Computed values

Calculations on a Ga atom (bonded to 4 O at 1.83 to 1.92 Å) in amorphous InGaZnO4 of low density (5.24 g/cm³) (defect-free, quenched sample 6) with r2SCAN with semicore states (remark: such values missed their lab check; a learned potential made the glass; the sign means little, as η is near 1) yield a quadrupole coupling C_Q of ⁷¹Ga of 14.7 MHz.
With DFT-r2SCAN, we obtain for a Ga atom (bonded to 6 O at 1.93 to 2.09 Å) in amorphous In-Ga-Zn oxide (In:Ga:Zn = 1:2:1) (defect-free, quenched sample 3) (remark: such values missed their lab check; a learned potential made the glass) a quadrupole coupling C_Q of ⁷¹Ga of 17.1 MHz and a field-gradient asymmetry η of 0.32.
Calculations on a Ga atom (bonded to 4 O; 3.11 Å from the defect) at interstitial H (charge -1; as a hydroxyl; nearest metals In at 2.6 Å, In at 2.8 Å, In at 2.9 Å, Ga at 3.0 Å and In at 3.1 Å) in amorphous mixed oxide of indium, gallium and zinc in the atomic proportions 2:2:1 with LAK on r2SCAN geometries (remark: such values missed their lab check; a learned potential made the glass; the structure isn't a minimum in HSE06; metals trap two of the electrons, and in HSE06 such forms are almost never as stable as charge +1; includes a lasting rearrangement of the glass) yield a quadrupole coupling C_Q of ⁷¹Ga of 12.6 MHz.
With DFT-r2SCAN, we obtain for a Ga atom (bonded to 5 O; 3.39 Å from the defect) at an O vacancy holding one H (charge +1; as H on metal; the missing O was bonded to 3 Ga; nearest metals Ga at 1.9 Å, Ga at 2.2 Å, Ga at 2.3 Å, Ga at 3.3 Å and Ga at 3.7 Å) in Ga2O3 with an amorphous structure (remark: such values missed their lab check; a learned potential made the glass) a quadrupole coupling C_Q of ⁷¹Ga of -22.5 MHz and a field-gradient asymmetry η of 0.27.
Calculations on a Ga atom (bonded to 4 O; 3.94 Å from the defect) at an O vacancy holding one H (charge -1; as H on metal; the missing O was bonded to 1 In and 3 Ga; nearest metals Ga at 1.8 Å, Ga at 2.2 Å, In at 2.2 Å, Ga at 2.4 Å and Ga at 3.0 Å) in amorphous mixed oxide of indium, gallium and zinc in the atomic proportions 1:3:2 with LAK on r2SCAN geometries (remark: such values missed their lab check; a learned potential made the glass; metals trap two of the electrons, and in HSE06 such forms are almost never as stable as charge +1; includes a lasting rearrangement of the glass) yield a quadrupole coupling C_Q of ⁷¹Ga of -17.1 MHz.
Calculations on a Ga atom (bonded to 4 O at 1.82 to 1.85 Å) in amorphous indium gallium oxide with an atomic In:Ga ratio of 3:1 (quenched structure 4, no defects) with LAK on r2SCAN geometries (remark: such values missed their lab check; a learned potential made the glass) yield a quadrupole coupling C_Q of ⁷¹Ga of 8.6 MHz.
Calculations on a Ga atom (bonded to 4 O; 3.00 Å from the defect) at an O vacancy holding two H (charge 0; as two H on metals; the missing O was bonded to 1 In and 2 Ga; nearest metals Ga at 1.8 Å, In at 2.1 Å, Ga at 2.5 Å, Zn at 3.3 Å and Ga at 3.4 Å) in amorphous mixed oxide of indium, gallium and zinc in the atomic proportions 2:3:1 with DFT-r2SCAN (remark: such values missed their lab check; a learned potential made the glass) yield a quadrupole coupling C_Q of ⁷¹Ga of -21.9 MHz and a field-gradient asymmetry η of 0.80.
With r2SCAN with semicore states, we obtain for a Ga atom (bonded to 4 O at 1.82 to 1.87 Å) (the higher in coupling of 2 such) in amorphous In-Ga oxide (In:Ga = 1:5) (defect-free, quenched sample 1) (remark: such values missed their lab check; a learned potential made the glass) a quadrupole coupling C_Q of ⁷¹Ga of 8.3 MHz.